{"compound": "anatase TiO2", "space_group": "I41/amd", "system": "Cu on Ti's site, charge -1, spin 1, about D2d symmetry, nucleus: Ti with 6 O at 1.90 to 2.01 Å, 3.01 Å from the atom with the most spin, mean of 4 alike", "method": "DFT-HSE06", "remark": "hardly checked against measurements for such a metal", "principal ⁴⁷Ti hyperfine value (smallest in size) [MHz]": 0.56, "principal ⁴⁷Ti hyperfine value (middle in size) [MHz]": 0.66, "principal ⁴⁷Ti hyperfine value (largest in size) [MHz]": 1.14, "core-polarization part of the isotropic ⁴⁷Ti hyperfine coupling [MHz]": -0.12}